Computed values

derived from displacements and Berry phases for the dielectric response (r²SCAN) run on monoclinic Ca5VO6 [C2/m] finished: lowest polar phonon frequency = 188 cm^-1
derived from displacements and Berry phases for the dielectric response (r²SCAN+U) run on tetragonal Cs2V5O13 [I4mm] finished: lowest polar phonon frequency = 35 cm^-1
derived from displacements and Berry phases for the dielectric response (r²SCAN+U) run on MnReF6 [R-3] finished: lowest polar phonon frequency = 167 cm^-1
derived from displacements and Berry phases for the dielectric response (r²SCAN+U) run on monoclinic Sr4V4O11 [Pm] finished: lowest polar phonon frequency = 97 cm^-1
derived from displacements and Berry phases for the dielectric response (r²SCAN) run on Sr2YOsO6 [P21/c] finished: lowest polar phonon frequency = 97 cm^-1
derived from displacements and Berry phases for the dielectric response (r²SCAN+U) run on monoclinic SrFeSbO5 [C2/c] finished: lowest polar phonon frequency = 70 cm^-1
derived from displacements and Berry phases for the dielectric response (r²SCAN+U) run on Magnéli phase V6O11 finished: lowest polar phonon frequency = 124 cm^-1
derived from displacements and Berry phases for the dielectric response (r²SCAN+U) run on triclinic GaTiF6 [P-1] finished: lowest polar phonon frequency = 172 cm^-1
derived from displacements and Berry phases for the dielectric response (r²SCAN+U) run on α-manganese molybdate finished: lowest polar phonon frequency = 153 cm^-1
derived from displacements and Berry phases for the dielectric response (r²SCAN+U) run on orthorhombic Zn2CoV2O8 [Cmce] finished: lowest polar phonon frequency = 109 cm^-1
derived from displacements and Berry phases for the dielectric response (r²SCAN) run on SrMnTeO6 [P312] finished: lowest polar phonon frequency = 127 cm^-1
derived from displacements and Berry phases for the dielectric response (r²SCAN) run on B-gadolinia finished: lowest polar phonon frequency = 70 cm^-1
derived from displacements and Berry phases for the dielectric response (r²SCAN) run on monoclinic ZnMnSi2O6 [C2/c] finished: lowest polar phonon frequency = 154 cm^-1
derived from displacements and Berry phases for the dielectric response (r²SCAN+U) run on Gd2Mo3O12 [C2/c] finished: lowest polar phonon frequency = 104 cm^-1
derived from displacements and Berry phases for the dielectric response (r²SCAN+U) run on triclinic Ca2Mo3O8 [P-1] finished: lowest polar phonon frequency = 158 cm^-1
derived from displacements and Berry phases for the dielectric response (r²SCAN+U) run on 3R-cuprous ferrite finished: lowest polar phonon frequency = 123 cm^-1